With DFT-PBEsol, we obtain for Ag2SrO2 (I4_1/amd) an elastic modulus C13 of 73.92 GPa, an elastic modulus C33 of 223.6 GPa and a VRH Poisson's ratio of 0.416.

With DFT-PBEsol, we obtain for Al3P2As (P3m1) an elastic modulus C13 of 43.66 GPa, an elastic modulus C33 of 157.9 GPa, an elastic modulus C44 of 38.53 GPa, a VRH Poisson's ratio of 0.273, a HV (empirical estimate) of 6.612 GPa and a longitudinal sound velocity vl (polycrystalline) of 7.023 km/s.

With DFT-PBEsol, we obtain for Co2RuGeSi2 (P4mm) an elastic modulus C13 of 185.3 GPa, an elastic modulus C33 of 194.0 GPa, an elastic modulus C44 of 63.97 GPa, a max. atomic spin moment ms of 0.568 μB, a VRH Poisson's ratio of 0.387 and a longitudinal sound velocity vl (polycrystalline) of 5.707 km/s.

Calculations on K2H2S (I4/mmm) with DFT-PBEsol yield an elastic modulus C13 of 10.50 GPa, an elastic modulus C33 of 36.58 GPa, an elastic modulus C44 of 4.88 GPa, a VRH Poisson's ratio of 0.310, a longitudinal sound velocity vl (polycrystalline) of 4.206 km/s and a polycrystalline transverse sound velocity of 2.207 km/s.

With DFT-PBEsol, we obtain for ZnCuNiSr (R3m) an elastic modulus C13 of 20.88 GPa, an elastic modulus C33 of 93.32 GPa, an elastic modulus C44 of 14.49 GPa, an intraband plasma frequency ωp (isotropic average) of 4.847 eV, a bare in-plane plasma frequency ωp,ab of 5.617 eV and a direction-averaged ρλ of 12.79 10⁻¹⁶ Ω m².

Calculations on Sr2CaBr6 (R-3m) with rVV10 yield an elastic modulus C13 of 12.12 GPa, an elastic modulus C33 of 19.12 GPa, an elastic modulus C44 of 7.08 GPa and a VRH Poisson's ratio of 0.299.

Calculations on Al5P4As (I-4m2) with DFT-PBEsol yield an elastic modulus C13 of 63.84 GPa, an elastic modulus C33 of 123.2 GPa, an elastic modulus C44 of 57.63 GPa, a VRH Poisson's ratio of 0.275, a HV (empirical estimate) of 6.702 GPa and a longitudinal sound velocity vl (polycrystalline) of 7.350 km/s.

Calculations on Al2BeSiAs4 (I-42m) with DFT-PBEsol yield an elastic modulus C13 of 54.29 GPa, an elastic modulus C33 of 125.2 GPa, an elastic modulus C44 of 59.00 GPa, a VRH Poisson's ratio of 0.245, a longitudinal sound velocity vl (polycrystalline) of 5.951 km/s and a polycrystalline transverse sound velocity of 3.458 km/s.

Calculations on RhIr2Fe (I-4m2) with DFT-HSE06 yield an elastic modulus C13 of 209.2 GPa, an elastic modulus C33 of 495.3 GPa, an elastic modulus C44 of 198.9 GPa, a max. atomic spin moment ms of 3.613 μB, a VRH Poisson's ratio of 0.276 and a longitudinal sound velocity vl (polycrystalline) of 5.512 km/s.

Calculations on MoRh2Zn (P4/mmm) with DFT-HSE06 yield an elastic modulus C13 of 178.6 GPa, an elastic modulus C33 of 303.8 GPa, an elastic modulus C44 of 145.1 GPa, a VRH Poisson's ratio of 0.285, a longitudinal sound velocity vl (polycrystalline) of 5.952 km/s and a polycrystalline transverse sound velocity of 3.265 km/s.

Calculations on Ru2NbTa (P4/mmm) with DFT-PBEsol yield an elastic modulus C13 of 197.5 GPa, an elastic modulus C33 of 353.0 GPa, an elastic modulus C44 of 79.52 GPa, a VRH Poisson's ratio of 0.345, a longitudinal sound velocity vl (polycrystalline) of 5.423 km/s and a polycrystalline transverse sound velocity of 2.636 km/s.

Calculations on Fr2KAsH2F4 (I4/mmm) with DFT-PBEsol yield an elastic modulus C13 of 14.08 GPa, an elastic modulus C33 of 44.95 GPa, an elastic modulus C44 of 12.31 GPa, a VRH Poisson's ratio of 0.273, a longitudinal sound velocity vl (polycrystalline) of 3.033 km/s and a polycrystalline transverse sound velocity of 1.695 km/s.

Calculations on CuHfSc2 (P4/mmm) with DFT-PBEsol yield an elastic modulus C13 of 66.70 GPa, an elastic modulus C33 of 119.5 GPa, an elastic modulus C44 of 57.69 GPa, a VRH Poisson's ratio of 0.283, a longitudinal sound velocity vl (polycrystalline) of 4.513 km/s and a polycrystalline transverse sound velocity of 2.481 km/s.

With DFT-HSE06, we obtain for RbCu3SSe (P3m1) an elastic modulus C13 of 9.74 GPa, an elastic modulus C33 of 15.96 GPa, an elastic modulus C44 of 10.06 GPa, a VRH Poisson's ratio of 0.267, a longitudinal sound velocity vl (polycrystalline) of 2.514 km/s and a polycrystalline transverse sound velocity of 1.417 km/s.

Calculations on NiNbTi (I4mm) with DFT-PBEsol yield an elastic modulus C13 of 167.2 GPa, an elastic modulus C33 of 219.0 GPa, an elastic modulus C44 of 70.65 GPa, an intraband plasma frequency ωp (isotropic average) of 4.466 eV, a bare in-plane plasma frequency ωp,ab of 4.426 eV and an ωp ∥ c of 4.543 eV.

Calculations on AlPdRh2 (I4/mmm) with DFT-PBEsol yield an elastic modulus C13 of 197.1 GPa, an elastic modulus C33 of 280.8 GPa, an elastic modulus C44 of 127.0 GPa, an intraband plasma frequency ωp (isotropic average) of 4.088 eV, a bare in-plane plasma frequency ωp,ab of 4.293 eV and an ωp ∥ c of 3.643 eV.

Calculations on AlCo2Ge (P4/mmm) with DFT-HSE06 yield an elastic modulus C13 of 123.9 GPa, an elastic modulus C33 of 273.7 GPa, an elastic modulus C44 of 92.35 GPa, a max. atomic spin moment ms of 1.000 μB, a VRH Poisson's ratio of 0.288 and a longitudinal sound velocity vl (polycrystalline) of 6.161 km/s.

Calculations on Ag8Mn (I4/mmm) with DFT-PBEsol (remark: not the ground state) yield an elastic modulus C13 of 107.2 GPa, an elastic modulus C33 of 137.3 GPa, an elastic modulus C44 of 53.03 GPa, a max. atomic spin moment ms of 4.184 μB, a VRH Poisson's ratio of 0.370 and a longitudinal sound velocity vl (polycrystalline) of 3.970 km/s.

With DFT-PBEsol, we obtain for SnPb2SrTe4 (P4/mmm) an elastic modulus C13 of 6.44 GPa, an elastic modulus C33 of 107.8 GPa, an elastic modulus C44 of 11.84 GPa, a VRH Poisson's ratio of 0.261, a longitudinal sound velocity vl (polycrystalline) of 3.261 km/s and a polycrystalline transverse sound velocity of 1.854 km/s.

With DFT-HSE06, we obtain for HfZrMoRh (P4mm) an elastic modulus C13 of 109.4 GPa, an elastic modulus C33 of 297.9 GPa, an elastic modulus C44 of 54.32 GPa, a VRH Poisson's ratio of 0.370, a longitudinal sound velocity vl (polycrystalline) of 4.711 km/s and a polycrystalline transverse sound velocity of 2.140 km/s.

Calculations on Al4Ga2P3As3 (P3m1) with DFT-PBEsol yield an elastic modulus C13 of 37.64 GPa, an elastic modulus C33 of 165.0 GPa, an elastic modulus C44 of 34.43 GPa, a VRH Poisson's ratio of 0.268, a HV (empirical estimate) of 6.469 GPa and a longitudinal sound velocity vl (polycrystalline) of 6.100 km/s.

Calculations on BeCd5Te6 (R3) with DFT-PBEsol yield an elastic modulus C13 of 27.20 GPa, an elastic modulus C33 of 76.81 GPa, an elastic modulus C44 of 13.61 GPa, a VRH Poisson's ratio of 0.331, a longitudinal sound velocity vl (polycrystalline) of 3.306 km/s and a polycrystalline transverse sound velocity of 1.661 km/s.

Calculations on ZnHfO3 (R3c) with DFT-HSE06 yield an elastic modulus C13 of 114.9 GPa, an elastic modulus C33 of 260.5 GPa, an elastic modulus C44 of 84.01 GPa, a VRH Poisson's ratio of 0.296, a longitudinal sound velocity vl (polycrystalline) of 5.935 km/s and a polycrystalline transverse sound velocity of 3.196 km/s.

Calculations on HfLi2Br6 (P-31m) with DFT (LDA) yield an elastic modulus C13 of 8.76 GPa, an elastic modulus C33 of 36.60 GPa, an elastic modulus C44 of 8.44 GPa and a VRH Poisson's ratio of 0.252.